First-principles data

interstitial H near the interface of Al2O3 on As-terminated In0.5Ga0.5As(001) (Al2O3/In0.5Ga0.5As(001) interface 2, lower As-terminated In0.5Ga0.5As face, 1.2 Å away on the In0.5Ga0.5As side, coordinated by 1 As (q = +1) or 1 As (q = -1)) was studied in HSE06 (remark: one site in one model; a metastable level; includes a wider rearrangement of the stack; this method missed its lab check), where its defect transition level (0/-1) above EV of In0.5Ga0.5As equals 0.28 eV, its CTL (0/-1) depth below the In0.5Ga0.5As CBM equals 0.24 eV, its ε(0/-1) − E_VBM, a-Al2O3 equals 3.86 eV and its thermodynamic transition level (0/-1), energy below the conduction band minimum of amorphous Al2O3 equals 1.58 eV.